Calculated properties

W(110), with half a layer of O in threefold hollows (2×1), reaction MoCl5 → MoCl4* + Cl* at a full inhibitor layer of (dimethylamino)trimethylsilane (bound by SiMe3(NMe2) → SiC3H9* + C2H6N*; 1.2 per nm²), less one molecule per cell,, 1.70 nm² cell, gas at 10 Pa by transition-state theory on r2SCAN+rVV10 (remark: not checked against measurements; from a constrained structure, not a true saddle; other bonds change too; the product can fall back, so it assumes a further step that takes 1 s; with estimated vibrations) => log10 of the net rate per site in s⁻¹, ignoring competing reactions (250 °C) 3.7, log10 of the net rate per site in s⁻¹, ignoring competing reactions (400 °C) 3.0, log10 of the net rate per site in s⁻¹, ignoring competing reactions (550 °C) 2.5
bare TiN(100), reaction RuCpEt(CO)2 → RuC9H10O2* (in which its C bonds to the surface's N; RuCpEt(CO)2 = dicarbonyl(cyclopentadienyl)(ethyl)ruthenium), 1.16 nm² cell, gas at 10 Pa by transition-state theory on rev-vdW-DF2//r2SCAN+rVV10 (remark: this method missed its lab check on sticking probabilities; the product can fall back, so it assumes a further step that takes 1 s; the saddle may be that of another motion) => log10 of the net rate per site in s⁻¹, ignoring competing reactions (150 °C) -4.4, log10 of the net rate per site in s⁻¹, ignoring competing reactions (250 °C) -6.6, log10 of the net rate per site in s⁻¹, ignoring competing reactions (350 °C) -8.1, log10 of the net rate per site in s⁻¹, ignoring competing reactions (450 °C) -9.2
NH2/NH-terminated amorphous Si3N4 (4.3 NH2/nm², 4.3 NH/nm²), reaction N-H* + Ru(tmm)(CO)3 → N-Ru(CO)3(tmm·H)* (Ru(tmm)(CO)3 = tricarbonyl(trimethylenemethane)ruthenium) at a full inhibitor layer of pinacolborane (bound by HBpin + H* → BC6H12O2* + H2; 1.7 per nm²), less one molecule per cell,, 10 Pa gas pressure, 1.16 nm² cell by transition-state theory on HSE06-D3(BJ)//r2SCAN+rVV10 (remark: not checked against measurements; its edge-sharing tetrahedra may be unusually reactive; one patch of a glass that a learned potential made; the product can fall back, so it assumes a further step that takes 1 s; the slab has a lower form; with estimated vibrations) => log10 of the net rate per site in s⁻¹, ignoring competing reactions (150 °C) -12.0, log10 of the net rate per site in s⁻¹, ignoring competing reactions (250 °C) -12.3, log10 of the net rate per site in s⁻¹, ignoring competing reactions (350 °C) -12.5
bare ruthenium(0001), reaction Ru(tmm)(CO)3 → C7H5O3Ru* + H* (by C-H scission; Ru(tmm)(CO)3 = tricarbonyl(trimethylenemethane)ruthenium) at a full inhibitor layer of 1,3-diisopropylimidazol-2-ylidene (bound by IiPr → C9H15N2* + ½ H2; 1.9 per nm²), 10 Pa gas pressure, 1.57 nm² cell by transition-state theory on rev-vdW-DF2//r2SCAN+rVV10 (remark: not checked against measurements; assumes that the H is carried off; the inhibitors move aside, over an unknown barrier; with estimated vibrations) => log10 of the net rate per site in s⁻¹, ignoring competing reactions (150 °C) -8.4, log10 of the net rate per site in s⁻¹, ignoring competing reactions (250 °C) -7.0, log10 of the net rate per site in s⁻¹, ignoring competing reactions (350 °C) -6.1
a-HfO2 with a surface OH coverage of 6.7 per nm², reaction O-H* + Si2H6 → O-SiH3* + SiH4, 10 Pa gas pressure, 1.19 nm² cell by transition-state theory on r2SCAN+rVV10 (remark: this method missed its lab check on sticking probabilities; one patch of a glass that a learned potential made; with estimated vibrations) => log10 of the net rate per site in s⁻¹, ignoring competing reactions (150 °C) -4.7, log10 of the net rate per site in s⁻¹, ignoring competing reactions (250 °C) -3.9, log10 of the net rate per site in s⁻¹, ignoring competing reactions (350 °C) -3.3, log10 of the net rate per site in s⁻¹, ignoring competing reactions (450 °C) -2.9
bare copper(100), reaction Ru(tmm)(CO)3 → C7H5O3Ru* + H* (by C-H scission; Ru(tmm)(CO)3 = tricarbonyl(trimethylenemethane)ruthenium), 10 Pa gas pressure, 1.01 nm² cell by transition-state theory on optB88-vdW//r2SCAN+rVV10 (remark: r2SCAN+rVV10 missed its lab check on sticking probabilities; assumes that the H is carried off; the adsorbed molecule has a nearly broken bond) => log10 of the net rate per site in s⁻¹, ignoring competing reactions (150 °C) -7.1, log10 of the net rate per site in s⁻¹, ignoring competing reactions (250 °C) -3.6, log10 of the net rate per site in s⁻¹, ignoring competing reactions (350 °C) -2.9, log10 of the net rate per site in s⁻¹, ignoring competing reactions (450 °C) -2.5
a-Al2O3 with a surface OH coverage of 7.2 per nm², reaction C8H11O2Si* + H2 → C8H12O2Si + H* at a full inhibitor layer of trimethoxy(phenyl)silane (bound by SiPh(OMe)3 + H* → SiC8H11O2* + CH4O; 1.8 per nm²), 10 Pa gas pressure, 1.11 nm² cell by transition-state theory on r2SCAN+rVV10 (remark: this method missed its lab check on layers' densities and losses; a higher saddle may lie on the way; one patch of a glass that a learned potential made; the slab has a lower form) => log10 of the net rate per site in s⁻¹, ignoring competing reactions (150 °C) -21.6, log10 of the net rate per site in s⁻¹, ignoring competing reactions (250 °C) -17.1, log10 of the net rate per site in s⁻¹, ignoring competing reactions (350 °C) -14.1, log10 of the net rate per site in s⁻¹, ignoring competing reactions (450 °C) -11.9
α-cristobalite SiO2(101) with 4.9 NH2 per nm², reaction N-H* + HfCp(NMe2)3 → N-Hf(C5H5)(NMe2)2* + HNMe2 (HfCp(NMe2)3 = (cyclopentadienyl)tris(dimethylamido)hafnium), 1.63 nm² cell, gas at 10 Pa by transition-state theory on rev-vdW-DF2//r2SCAN+rVV10 (remark: this method missed its lab check on sticking probabilities; the slab has a lower form; the surface is metastable, as it has a lower form) => log10 of the net rate per site in s⁻¹, ignoring competing reactions (150 °C) -2.1, log10 of the net rate per site in s⁻¹, ignoring competing reactions (250 °C) -2.5, log10 of the net rate per site in s⁻¹, ignoring competing reactions (350 °C) -2.8, log10 of the net rate per site in s⁻¹, ignoring competing reactions (450 °C) -2.9
bare molybdenum(110), reaction HfCp2Me2 → C12H15Hf* + H* (by C-H scission; HfCp2Me2 = bis(cyclopentadienyl)dimethylhafnium), 10 Pa gas pressure, 1.12 nm² cell by transition-state theory on optB88-vdW//r2SCAN+rVV10 (remark: r2SCAN+rVV10 missed its lab check on sticking probabilities; a lower path may exist; other bonds change too; the adsorbed molecule has a nearly broken bond; the saddle may be that of another motion; with estimated vibrations) => log10 of the net rate per site in s⁻¹, ignoring competing reactions (150 °C) 3.2, log10 of the net rate per site in s⁻¹, ignoring competing reactions (250 °C) 4.0, log10 of the net rate per site in s⁻¹, ignoring competing reactions (350 °C) 4.0, log10 of the net rate per site in s⁻¹, ignoring competing reactions (450 °C) 3.4
wurtzite CoO(0001) with 5.7 bridging OH per nm² (a model of cobalt's native oxide), reaction HfCp(NMe2)3 → Hf(C5H5)(NMe2)2* + NMe2* (HfCp(NMe2)3 = (cyclopentadienyl)tris(dimethylamido)hafnium), 1.40 nm² cell, gas at 10 Pa by transition-state theory on optB88-vdW//r2SCAN+rVV10 (remark: r2SCAN+rVV10 missed its lab check on sticking probabilities; a lower path may exist; includes a rearrangement of the surface; the product can fall back, so it assumes a further step that takes 1 s; this method nearly closes the oxide's gap; with estimated vibrations) => log10 of the net rate per site in s⁻¹, ignoring competing reactions (150 °C) 2.8, log10 of the net rate per site in s⁻¹, ignoring competing reactions (250 °C) -1.4, log10 of the net rate per site in s⁻¹, ignoring competing reactions (350 °C) -4.3, log10 of the net rate per site in s⁻¹, ignoring competing reactions (450 °C) -6.4
bare platinum(111), reaction Ru(tmm)(CO)3 → C7H5O3Ru* + H* (by C-H scission; Ru(tmm)(CO)3 = tricarbonyl(trimethylenemethane)ruthenium) at a full inhibitor layer of pyridine (bound by pyridine → C5H4N* + ½ H2; 4.2 per nm²), 10 Pa gas pressure, 1.67 nm² cell by transition-state theory on r2SCAN+rVV10 (remark: not checked against measurements; assumes that the H is carried off; the inhibitors move aside, over an unknown barrier; with estimated vibrations) => log10 of the net rate per site in s⁻¹, ignoring competing reactions (150 °C) -16.0, log10 of the net rate per site in s⁻¹, ignoring competing reactions (250 °C) -13.3, log10 of the net rate per site in s⁻¹, ignoring competing reactions (350 °C) -11.4
amorphous MoO3 with 4.1 OH per nm² (a model of molybdenum's native oxide), carrying the product of O-H* + MoCl5 → O-MoCl4* + HCl (with that O pulled off the surface), reaction MoOCl4* + H2 → MoHOCl3* + HCl, 10 Pa gas pressure, 1.46 nm² cell by transition-state theory on rev-vdW-DF2//r2SCAN+rVV10 (remark: not checked against measurements; an approximate top, which may be no true saddle; one patch of a glass that a learned potential made; the precursor's own reaction is doubtful; with estimated vibrations) => log10 of the net rate per site in s⁻¹, ignoring competing reactions (150 °C) -12.8, log10 of the net rate per site in s⁻¹, ignoring competing reactions (250 °C) -9.6, log10 of the net rate per site in s⁻¹, ignoring competing reactions (350 °C) -7.4, log10 of the net rate per site in s⁻¹, ignoring competing reactions (450 °C) -5.8
hydroxylated hexagonal La2O3(0001) slab with a surface OH concentration of 10.0 nm⁻², reaction Ru(dmbd)(CO)3 → Ru(dmbd)(CO)2* + CO (Ru(dmbd)(CO)3 = tricarbonyl(2,3-dimethylbutadiene)ruthenium), 10 Pa gas pressure, 1.20 nm² cell by transition-state theory on rev-vdW-DF2//r2SCAN+rVV10 (remark: this method missed its lab check on sticking probabilities; a lower path may exist; the slab has a lower form; the surface has many forms, and lower ones may exist) => log10 of the net rate per site in s⁻¹, ignoring competing reactions (150 °C) -11.3, log10 of the net rate per site in s⁻¹, ignoring competing reactions (250 °C) -9.4, log10 of the net rate per site in s⁻¹, ignoring competing reactions (350 °C) -8.2, log10 of the net rate per site in s⁻¹, ignoring competing reactions (450 °C) -7.2
Ge(100)-(2×1), with one H on each dimer atom, reaction Ge-H* + MoF6 → Ge-MoF5* + HF, 1.28 nm² cell, gas at 10 Pa by transition-state theory on rev-vdW-DF2//r2SCAN+rVV10 (remark: this method missed its lab check on sticking probabilities; an electron probably moves on adsorption; the path was followed in a higher electronic state; with estimated vibrations) => log10 of the net rate per site in s⁻¹, ignoring competing reactions (150 °C) -10.4, log10 of the net rate per site in s⁻¹, ignoring competing reactions (250 °C) -8.4, log10 of the net rate per site in s⁻¹, ignoring competing reactions (350 °C) -7.0, log10 of the net rate per site in s⁻¹, ignoring competing reactions (450 °C) -5.9